Calculated properties

interstitial H near the interface between nitrided SiO2 and the (11-20) face of 4H-SiC, amorphous SiO2 layer, 2.1 Å away from interface 1, bonded to 1 nitrogen when the charge is +1 and to 1 silicon when it is -1 by HSE06 (remark: one site in one model; its rebonding leaves an atom further out short of a bond) → net magnetic moment (spin only) in charge state 0 1 μ_B, nearest-neighbor distance of the H atom, to Si, charge state 0 1.457 Å, IAO-based partial atomic charge on H at total charge 0 -0.18 e, highest Hirshfeld atomic spin density, on C, q = 0 0.61 μ_B
low-density amorphous InGaZnO4 (5.24 g/cm³), O atom (neighbours Ga at 1.80 Å (which has 4 O), In at 2.06 Å (5 O), Zn at 2.19 Å (5 O)), non-defective cell, melt-quench realization 5, spectrum broadened by 1 eV, photon energies calibrated using the experimental ZnO peak by LAK with a full core hole on r2SCAN geometries (remark: such values missed their lab check; a learned potential made the glass) → O K-edge absorption threshold (taken at a cross-section of 0.25 Mb) 531.38 eV, absorption-weighted mean photon energy ⟨E⟩ at the O K edge from 528 to 548 eV 538.43 eV, energy position of peak 1 of 3 in the O K-edge X-ray absorption near-edge structure 533.6 eV, O K-edge photoabsorption peak location (no. 2 of 3) 537.2 eV, energy position of peak 3 of 3 in the O K-edge absorption spectrum 543.6 eV
bare (100)-oriented ZrN surface, ordered monolayer of the phosphonic acid C18H39O3P (R-PO(OH)2 → RPO3H* + ½ H2, R = octadecyl), coverage 4.77 molecules nm⁻², 1 per surface cell by rev-vdW-DF2 (remark: not checked against measurements) → reaction energy per molecule relative to the uncoated surface and gas-phase molecules (negative = favorable) -5.26 eV, ΔE_rxn per unit area (vs uncoated surface + gas, negative if exothermic) -25.1 eV/nm², surface work function prior to functionalisation 2.73 eV
gaseous Co(CO)2(NO)(PMe3), name: dicarbonyl(nitrosyl)(trimethylphosphine)cobalt by ωB97M-V//ωB97X-D3(BJ) (remark: not checked against measurements; spin-contaminated) → ionization energy without geometry relaxation 7.26 eV, IP_ad 6.72 eV, electron affinity (adiabatic) 0.50 eV, anion vertical detachment energy 1.20 eV
4H-SiC (P63mc), Cd on Si's site, 4H polytype, charge -1, spin 1/2, on the hexagonal site of Si, about C1 symmetry, nucleus: Si with 4 C at 1.84 to 1.89 Å, 1.84 Å from the atom with the most spin, mean of 2 alike by r2SCAN on HSE06 geometries (remark: the isotropic part lacks core polarization) → A_iso(²⁹Si) 21.2 MHz, anisotropic HF interaction constant b for ²⁹Si (defined by A∥ = a + 2b) -0.26 MHz
a-GaZnO (Ga:Zn = 1:5), O atom (neighbours Zn at 1.93 Å (which has 4 O), Zn at 1.98 Å (4 O), Zn at 1.99 Å (3 O), Zn at 2.23 Å (4 O); 3.94 Å from the defect) at an O vacancy (charge +2; the missing O was bonded to 4 Zn; nearest metals Zn at 2.0 Å, Zn at 2.2 Å, Zn at 2.6 Å, Zn at 2.9 Å and Zn at 3.3 Å) by r2SCAN with a full core hole (remark: such values missed their lab check; a learned potential made the glass) → O K-edge absorption onset shift relative to the same atom without the defect 0.28 eV, change in oxygen K-edge X-ray absorption centroid energy from that of the same atom without the defect 0.47 eV
a-InGaO (In:Ga = 3:1), O atom (bonded to 2 In and 1 Ga; to 3 In and 1 Ga without the defect; 3.33 Å from the defect) at interstitial H (charge -1; as a hydroxyl; nearest metals In at 2.3 Å, In at 2.4 Å, In at 2.7 Å, In at 2.9 Å and In at 2.9 Å) by r2SCAN (remark: not checked against measurements; a learned potential made the glass; metals trap two of the electrons, and in HSE06 such forms are almost never as stable as charge +1; without the cell's charged background, about 0.2 eV higher per unit of positive charge; with the core hole its sign may differ) → O 1s BE shift (initial state only) vs. mean O BE of the defect-free film 0.17 eV, O 1s binding energy shift in the initial-state approximation, relative to the same atom without the defect -0.43 eV
pristine ruthenium (0001) substrate, surface Ru atom (bonded to H and 9 Ru, and to C of the adsorbate; level with the adsorbate-free surface's top heavy atom; one of 2 alike) beside intact adsorbed Pt(MeCp)Me3, 0.99 nm⁻² coverage by PBEsol ΔSCF on r2SCAN+rVV10 geometries (remark: its lab check passed, but had no case like this; partly dissociated, with a bond stretched by over 18%; at best metastable, as a reacted form is lower) → Ru 3d5/2 binding energy (referenced to the Fermi level, calibrated to one measured line) 279.76 eV, XPS chemical shift of Ru 3d5/2 from the substrate component -0.24 eV
isolated In atom adsorbed on the bare Ta termination of θ-TaN(0001) by transition-state theory on r2SCAN+rVV10 with rev-vdW-DF2's prefactor (remark: this method missed its lab check on barriers; the program warned about an electronic state; the slab's magnetism may be an artefact; only a scale, as the barrier is under 3 kT) → site-to-site jump frequency per path along the easiest direction at 250 °C 1.2e+11 s⁻¹, site-to-site jump frequency per path along the easiest direction at 400 °C 2.1e+11 s⁻¹
reaction Ir(acac) + SiH2Cl2 → Ir(SiH2Cl)(acac)Cl in the gas phase, acac: acetylacetonate by ωB97X-D3(BJ) (remark: a species has a lower, rearranged form; an atom bridges the metal and another atom in the product) → ΔZPE of reaction 2.3 kJ mol⁻¹
GaAs (gallium arsenide), O-vacancy pair (OAs–VGa), net spin moment: 2 μB for charge 0, 1 μB for charge -1 by HISS (remark: the carrier changes its orbital on the way; such barriers missed their lab check, and real ones can be far lower) → Marcus barrier for electron capture in charge state 0 1.25 eV, Marcus-theory energy barrier to hole capture, initial charge -1 0.02 eV
H_i near the SiO2/Si(001) interface, biaxially stretched by 1.5%, amorphous SiO2 layer, 1.2 Å away from interface 1, bonded to 1 silicon when the charge is +1 and to 1 hydrogen when it is -1 by HSE06 (remark: one site in one model) → net magnetic moment (spin only) in charge state +1 0.00 μ_B, nearest-neighbor distance of the H atom, to Si, charge state +1 1.466 Å, IAO-based partial atomic charge on H at total charge +1 -0.11 e
wurtzite AlN containing 8.33 at.% iron relative to total cations, zero external stress, random alloy modelled by one Al44Fe4N48 SQS, no domain walls by PBEsol (remark: not checked against measurements; the gap is narrow, which makes responses unsure) → piezoelectric coefficient e33 1.52 C/m2, piezoelectric coefficient e31 -0.61 C/m2, piezoelectric coefficient e15 -0.31 C/m2, thin-film piezoelectric stress constant e31,f (clamped) -1.11 C/m2
Pt(111) with a quarter layer of O in fcc hollows (2×2), reaction Pt(MeCp)Me3 → C9H15Pt* + H* (dissociative adsorption), 1.07 nm² slab cell by transition-state theory on rev-vdW-DF2//r2SCAN+rVV10 (remark: r2SCAN+rVV10 missed its lab check on barriers; its electronic state is in doubt) → log10 of the rate constant in s⁻¹ from the adsorbed state at 100 °C 0.1, log10 of the rate constant in s⁻¹ from the adsorbed state at 200 °C 2.8, log10 of the rate constant in s⁻¹ from the adsorbed state at 300 °C 4.5, log10 of the rate constant in s⁻¹ from the adsorbed state at 400 °C 5.7
the gas-phase ligand exchange SiBr3CH3 + Al(CH3)3 → SiBr2(CH3)2 + Al(CH3)2Br by ωB97X-D3(BJ) → length of the reacting Si–Br bond in the first reactant 2.20 Å, MBO(Si–Br) for the reacting bond in the first reactant 1.21, net charge on the Si atom in reactant 1 by Hirshfeld partitioning 0.30 e, reacting Al-C bond distance in reactant 2 1.96 Å, MBO of the reacting Al–C bond in reactant 2 1.05, Hirshfeld charge of the aluminum atom in the second reactant 0.59 e
dissociation of SiFI2* into SiFI* and I* on the Si-terminated HfSi(210) surface (lattice parameters b < c < a) by rev-vdW-DF2 (remark: not checked against measurements) → energy of reaction with all species adsorbed separately 0.05 eV
conversion of aqueous [Ba(H2O)9]²⁺ to [Ba(H2PO4)(H2O)8]⁺ by uptake of H2PO4⁻ and loss of H2O, ligand, in any protonation state: phosphate by r2SCAN-D4/SMD//B3LYP-D4 with no outer waters (remark: the same calculation in ωB97M-V/SMD missed its lab check; the method's mean absolute error on like measurements is 10.1 log units) → log₁₀ K_bind (25 °C) -0.1
adsorbate-free α-Al2O3(1-102), ordered monolayer of the thiol C18H38S (R-SH → RS* + H*, R = octadecyl, H* on a surface anion), coverage 4.11 molecules nm⁻², 1 per surface cell by rev-vdW-DF2 (remark: this kind of calculation missed its lab check; such tilts were far too large) → tilt angle of the tails relative to the surface normal 47 deg
solid Al(C5Me5)2H, molecular crystal of Pbca symmetry, primitive cell containing 8 formula units by r2SCAN+rVV10//rev-vdW-DF2 (remark: the same calculation in rev-vdW-DF2 missed its lab check on differences between like compounds) → vibrationless sublimation energy Δ_subE at 0 K 117.6 kJ mol⁻¹, estimated sublimation enthalpy ΔH_sub at 298 K (static ΔE_sub − 2RT) 112.6 kJ mol⁻¹
decomposition of Al(CH3)2Cl* to Al(CH3)2* + Cl* over aluminum-terminated Al3Ta(110) with preadsorbed bromine (7.2 atoms/nm²), simulation cell of 1.4 nm² in the surface plane by harmonic transition-state theory on RPBE//rev-vdW-DF2 (remark: the surface itself rearranges; the layer rearranges into a lower form than its reference; the layer has a lower arrangement that the search missed; counts from the reactant's rearranged layer; may include a further rebuilding of the surface; may be too fast, as any rise to the separated fragments isn't counted; the reactant is unbound in this method, so this means little) → log10 of the forward rate constant in s⁻¹ at 200 °C 7.2, log10 of the forward rate constant in s⁻¹ at 300 °C 8.2, log10 of the forward rate constant in s⁻¹ at 400 °C 8.9
glassy WO3, reaction W-O + H2O → W-OH + H-O of one molecule with one W-O bond, one bond chosen for product stability, 1.84 Å long, coordination 4 O at the attacked W and 2 W at the leaving O, angle at that O 122° by r2SCAN+rVV10 (remark: a learned potential made the glass; its cells are open ones, with large voids) → calculated gamma-point energy gap of the simulation cell before exposure to the molecule 2.77 eV, calculated zone-center band gap of the supercell with the intact molecule next to the reaction site 2.78 eV, calculated zone-center band gap of the transition-state supercell 2.76 eV, calculated zone-centre energy gap of the cell at the product geometry 2.86 eV
C2H4 adsorbed on Ge(100)-(2×1), with one OH and one H on each dimer, and every OH on the same side of the row, coverage 0.78 per nm², reacted: 2 of its C on 1 Ge, inserted into a surface bond, and in the surface 1 Ge-Ge bond opened by r2SCAN+rVV10 (remark: not checked against measurements; other products may be lower) → reactive adsorption energy from the gas (negative if exothermic) -1.01 eV
insertion reaction InF3 + SiHCl → In(SiHClF)F2 in the gas phase by CCSD(T)//ωB97X-D3(BJ) → 298 K reaction enthalpy -321.2 kJ mol⁻¹
the aqueous cleavage of the Si-Si bond of SiH(OSiH3)(SiH3)-SiH3 (a cluster model of silicon's native oxide) by water (helped by NH3), 3 further explicit waters, etchant at 1 mol/L, associative path by ωB97M-V/C-PCM//B3LYP-D4 (remark: this method missed its lab check) → activation free energy at 25 °C (largest rise from the reactants or any earlier minimum) 60.8 kJ mol⁻¹, lg(k/s⁻¹) per bond from Eyring theory at 25 °C and c(etchant) = 1 mol/L 2.1
a-InZnO (In:Zn = 1:5), O atom (of a hydroxyl; neighbours Zn at 1.93 Å (which has 4 O), Zn at 1.97 Å (4 O); H at 0.982 Å; 0.98 Å from the defect) at interstitial H (charge +1; as a hydroxyl; nearest metals Zn at 2.4 Å, Zn at 2.6 Å, Zn at 2.6 Å, Zn at 2.8 Å and Zn at 2.9 Å) by LAK with a full core hole on r2SCAN geometries (remark: such values missed their lab check; a learned potential made the glass; includes a lasting rearrangement of the glass) → O K-edge absorption onset shift relative to the same atom without the defect 1.57 eV, change in oxygen K-edge X-ray absorption centroid energy from that of the same atom without the defect 1.01 eV
one Ag atom filling a single Ru vacancy in the uppermost plane of the Al/Ru-terminated RuAl (110) facet by rev-vdW-DF2 (remark: this method missed its lab check on pure metals) → substitution energy of Ag for Ru relative to bulk Ag and bulk Ru -0.48 eV, E_segr from a like site at 4.2 Å depth to this site (negative if exothermic) -1.10 eV
layer of SiO2 on top of Si3N4, Si atom (bonded to 2 O at 1.68 to 1.69 Å, 1 N at 1.71 Å and 1 Si at 2.36 Å; 1.4 Å from the defect's centre; 0.3 Å into the amorphous SiO2 from the interface) at an O vacancy (charge -2; 0.4 Å into the amorphous SiO2 from the interface) in a stack by HSE06 (remark: one small model of the interface; the carrier is trapped on other atoms nearby) → q_IAO(Si) in the ground state 1.11 e
reaction Si3H8* → SiH3SiH2* + SiH3* on Ni-terminated δ-Ni2Si(100) (axes b < a < c) precovered with 5.7 CO per nm², simulation cell of 1.05 nm² in the surface plane by harmonic transition-state theory on rev-vdW-DF2 (remark: this method missed its lab check on clean surfaces' barriers; the layer rearranges into a higher form than its reference, and a lower one may exist; the barrier may be too high, as the path starts above the reactants' lowest state) → log10(k_rev/s⁻¹) at 300 °C, per site at unit coverages -7.0
Ge monovacancy near the interface between Al2O3 and Ge(001), 7.6 Å from interface 1 into the Ge, upper (001) Ge face in contact with Al2O3, 4×Ge bonds at the site, E_F at Ge valence-band top, chemical potential from Ge by HSE06 (remark: one site in one model; not converged with the cell's size; not checked against measurements) → ΔE_f, charge state 0 2.82 eV, ΔE_f, charge state -1 2.81 eV, ΔE_f, charge state -2 2.92 eV
α-quartz SiO2(10-10) with 7.6 vicinal silanols per nm², after replacing 2.3 OH per nm² by F, reaction OH(surface) + 1/2 F2(g) → F(surface) + 1/2 O2(g) + 1/2 H2(g), lateral cell area of 1.31 nm² by r2SCAN+rVV10 (remark: not checked against measurements) → ΔE_r averaged over coverage from 0 to this value -0.54 eV
amorphous 2:1:2 indium-gallium-zinc oxide, Ga atom (with a share of the trapped electrons; neighbours O at 1.86, 1.86 and 1.88 Å; nearest metal Ga at 2.39 Å; 2.31 Å from the defect) at interstitial H (charge -1; as a hydroxyl; nearest metals Ga at 2.3 Å, Ga at 2.5 Å, Ga at 2.6 Å, Zn at 2.6 Å and In at 2.6 Å) by r2SCAN ΔSCF (remark: not checked against measurements; a learned potential made the glass; metals trap two of the electrons, and in HSE06 such forms are almost never as stable as charge +1; includes a lasting rearrangement of the glass; without the cell's charged background, about 0.2 eV higher per unit of positive charge) → Ga 2p BE shift vs. mean Ga BE of the defect-free film -0.35 eV
otherwise clean AlN(11-20), reaction NH3(g) + C2H5* → NH2* + C2H6(g) (exchange with a surface group; the molecule's H atom bonds to the surface group's C atom, and the rest of the molecule stays on the surface) at a surface Al atom, a neighbouring N bears H, 1.07 nm² cell by RPBE//r2SCAN+rVV10 (remark: not checked against measurements) → E_ads before reaction (negative = bound) -1.15 eV, reaction energy from separated reactants to separated products -1.06 eV